DFT results

Compound & Symmetry & Method & Volume [Å³ per atom] \\
\hline
Zr₅AgGe₃ & P6₃/mcm, #193 & r2SCAN & 19.2 \\
Sc₂Hf₆Zr & C2/m, #12 & r2SCAN & 22.9 \\
Fe₃NiPd₁₂ & P4/mmm, #123 & r2SCAN & 14.3 \\
Li₃TiF₆ & C2/c, #15 & r²SCAN+U & 10.4 \\